crystal, space group, case, method, atomic volume [Å³ per atom]
La2Pt2CuAuZn4, P21/m, 2 + 2 superlattice, DFT (PBEsol), 18.9
HgCdS₂, No. 123, "(1,1) superlattice", DFT (r2SCAN), 20.8
Al₂RuCu, No. 123, "(3,3) superlattice", DFT (PBEsol), 13.1
OsRuAl4, Pmc21, 1 + 1 superlattice, HSE12, 13.7